When a neutral Cd vacancy in ScCdInO4 [R3m] (49-atom cell, from the pure elements) is calculated with PBEsol, the formation energy is 5.48 eV.
When LiBi [P4/mmm] is calculated with r2SCAN+D3(BJ), the density of states within about 0.2 eV of the Fermi level is 0.310 states/eV per atom and the mean Fermi velocity is 13.92 10⁵ m/s.
We ran PBE on a (100) slab of ZnSnO3 (zinc metastannate) [C2/m] (film thickness 19.0 Å) and found that its surface energy is 0.60 J/m².
When the (001) Ca2Ag7 surface [Cmcm] (film thickness 14.3 Å) is calculated with PBE, the surface energy is 0.73 J/m².